Compound  Space group  System  Functional  Remark  Result
hexagonal Rh-Ni compound RhNi3 (0001)  No. 194  8.2 Å thick film  r²SCAN  -  work function 4.99 eV
HfTiI6  P-31m  -  PBEsol+DMFT  -  largest lasting moment of a d shell in the paramagnet 1.706 μB; largest instantaneous moment of a d shell 2.018 μB
Bi5SbS2Te7  Cm  -  r2SCAN+D3(BJ)  -  formation energy -0.26 eV per atom
Au2Ag3  Fdd2  -  HSEsol  -  calculated band gap 0.00 eV
monoclinic thallium copper bismuth chloride TlCuBiCl6  No. 5  -  r²SCAN  doubtful  mean electron effective mass 1.93 electron masses
orthorhombic Nb-Sn compound NbSn (0 0 1)  No. 63  11.1 Å thick film  HSE  doubtful: it includes the strain energy of another functional's geometry  surface energy 2.03 J/m²
Ta2Rh  I4/mcm  (101) surface, 11.9 Å film  optB88-vdW  -  density of states within about 0.2 eV of the Fermi level 0.976 states/eV per atom
trigonal strontium osmium oxide Sr2OsO6  No. 147  neutral O vacancy, 27 atoms per supercell, pure elements as reference  TM  doubtful: it includes the strain energy of another functional's geometry  formation energy 1.46 eV
Ti4Mn2Rh4Au2AlGa3  Fmm2  -  PET-OMat-S (machine-learned potential)  -  formation energy -0.61 eV per atom
monoclinic silver copper tin telluride AgCuSnTe3  No. 11  neutral H interstitial, 24 atoms per supercell, pure elements as reference  r2SCAN+rVV10  doubtful: it includes the strain energy of another functional's geometry  formation energy 0.36 eV
orthorhombic V-Ru compound V7Ru5 (0 1 0)  No. 65  12.6 Å thick film  HISS  -  calculated band gap 0.00 eV
trigonal La-Pd-In-Al compound La2Pd4InAl (10-10)  No. 164  7.8 Å thick film  WC  -  work function 3.11 eV
orthorhombic Sc-Co-Rh-Sn compound ScCoRhSn  No. 47  -  GGA-PBEsol  -  volume 15.4 Å³ per atom
monoclinic calcium vanadium oxide CaV2O5  No. 11  -  GGA-PBEsol  doubtful: it relaxed to a cell whose proportions differ from the given one's by over 8%  largest spin moment on one atom 0.691 μB
cubic Y-Ag compound YAg5  No. 216  -  HSEsol  -  density of states within about 0.4 eV of the Fermi level 0.436 states/eV per atom
Sc3Rh2PdGa3  P-62m  -  vdW-DF2  doubtful  density of states within about 0.2 eV of the Fermi level 0.678 states/eV per atom
orthorhombic InBPAs  No. 25  neutral P-on-B antisite, periodic cell with 32 atoms  r²SCAN  -  density of states within about 0.4 eV of the Fermi level 0.117 states/eV per atom
tetragonal Zr-V-Mo-Ga compound ZrVMoGa4  No. 119  -  r2SCAN-L  -  formation energy -0.35 eV per atom
Fe8Pt6CoPd  P-1  -  r²SCAN  -  calculated band gap 0.00 eV
monoclinic NaOsOCl4  No. 12  -  v2-sregTM  -  density of states within about 0.2 eV of the Fermi level 0.539 states/eV per atom
hexagonal Zr-Co-Al compound Zr2Co3Al (10-10)  No. 194  4.4 Å thick film  HSE03  -  net magnetic moment 0.98 μB per atom
orthorhombic lanthanum silver nitride La3AgN  No. 63  neutral N interstitial, 30 atoms per supercell, pure elements as reference  r²SCAN  doubtful: it includes the strain energy of another functional's geometry  formation energy -2.01 eV
tetragonal barium strontium indium oxide Ba2SrInO  No. 123  Rb substitutional on Ba, site fraction 1/12  HSE  -  density of states within about 0.4 eV of the Fermi level 0.489 states/eV per atom
monoclinic CsH6AsC2Se2  No. 15  neutral As vacancy, periodic cell with 48 atoms  HSE  -  calculated widest gap near the Fermi level 1.738 eV; calculated gap between filled and empty levels 1.738 eV; net spin moment of the cell 1 μB; largest spin moment on one atom 0.295 μB
trigonal Mg-La-Cu-Ga compound MgLaCu2Ga2 (11-20)  No. 164  8.5 Å thick film  HISS  doubtful: it includes the strain energy of another functional's geometry  surface energy 1.19 J/m²
La5In2As  I4/mcm  -  vdW-DF2  -  density of states within about 0.4 eV of the Fermi level 1.054 states/eV per atom
monoclinic Rb2In2As2O (0 1 0)  No. 12  10.7 Å thick film  r²SCAN  -  electron affinity 3.10 eV
Ba2NF  R-3m  (10-10) surface, 3.4 Å film  HSE03  doubtful: the gap is so narrow that the bands may be crossed or inverted  calculated smallest direct gap 0.690 eV
rhombohedral Sr-Ni-Al compound SrNiAl2 (11-20)  No. 160  4.2 Å thick film  r²SCAN  doubtful  density of states within about 0.2 eV of the Fermi level 0.828 states/eV per atom
orthorhombic Pd-Cu-Ga compound Pd2Cu3Ga8  No. 65  Zn substitutional on Ga (next to 4 Cu, 4 Ga and 2 Pd), site fraction 1/16  r2SCAN+SOC  doubtful: it includes the strain energy of another functional's geometry  substitution energy -0.01 eV
tetragonal Ti-Cu-Ni compound Ti5Cu2Ni  No. 139  -  MACE-MPA-0 (machine-learned potential)  -  bulk modulus 122 GPa
orthorhombic lithium iron oxide LiFeO3 (1 0 0)  No. 52  7.1 Å thick film  r2SCAN+rVV10  not the ground state  net magnetic moment 0.60 μB per atom